Calculated properties

Task: estimate the DFT-LDA result for a neutral vacancy on the Te sublattice (site 3 of 3) in In$_{5}$Ga$_{3}$Te$_{3}$Se$_{5}$ (P1) (32-atom cell, from the pure elements) (remark: doubtful: it includes the strain energy of another functional's geometry).
Answer: E$_{form}$ 2.01 eV

Task: estimate the DFT (PBEsol) result for the (110) surface of Ir2CuZn (P4mm) (7.7 Å film).
Answer: vacuum work function 5.11 eV

Task: estimate the MGGAC result for the (10$\bar{1}$0) face of LaPdCd (P$\bar{6}$2m) (13.2 Å film).
Answer: electronic DOS in a window of about ±0.2 eV centered on the Fermi energy 0.812 states/eV per atom

Task: estimate the DFT-LDA result for the (100) face of CaMnAsH (P4/nmm) (3.8 Å film).
Answer: electronic DOS in a window of about ±0.2 eV centered on the Fermi energy 0.672 states/eV per atom, spin polarization near the Fermi level -45.22 % and largest local magnetic moment (spin contribution) 3.397 Bohr magnetons